Compound  Symmetry  System  Functional  Remark  Result
MgO  Fm-3m  Ga on Mg's site next to Li on Mg's site, charge 0, atom: Li with 6 O at 2.12 to 2.19 Å, part of the defect  PBEsol ΔSCF on r²SCAN geometries  such values missed their lab check, which had only other elements  core-level Li 1s binding-energy shift (relative to Li on Mg's site at charge -1) 0.40 eV
wurtzite gallium mononitride  -  Li(Ga)–Va(N) pair, charge -1, atom: Li with 3 N at 1.95 Å, part of the defect  HSE06 ΔSCF on r²SCAN geometries  such values missed their lab check, which had only other elements  core-level Li 1s binding-energy shift (relative to Li on Ga's site at charge -2) 0.97 eV